{"compound": "rhombohedral Sr3V2O8", "space_group": "R-3m, No. 166", "system": "iridium substitutional on strontium (Ir_Sr) (10-fold site), 1/6 substitution", "method": "HSE06", "lattice parameter a [Å]": 5.664, "unit cell dimension c [Å]": 19.38, "mean dopant-site bond length (CN = 10) [Å]": 2.678, "relative variation of the volume per atom [%]": -2.211}
{"compound": "ScAl5N6", "space_group": "P31m", "system": "(10-10) surface, 4.8 Å film", "method": "HSE06", "mean nearest-neighbor separation [Å]": 1.827, "height difference between the highest and lowest nuclei in the film [Å]": 3.429, "separation of the closest pair of atoms [Å]": 1.778}
{"compound": "Mg3Pd12Ag", "space_group": "P4/mmm", "system": "neutral Pd vacancy (site 2 of 5), 32-atom cell", "method": "HSE06", "density of states within about 0.4 eV of the Fermi energy [states/eV per atom]": 0.614}
{"compound": "orthorhombic Fe2CoNi5", "space_group": "Cmmm, No. 65", "method": "optB88-vdW", "remark": "doubtful: it includes the strain energy of another functional's geometry", "ΔHf [eV atom⁻¹]": -0.07}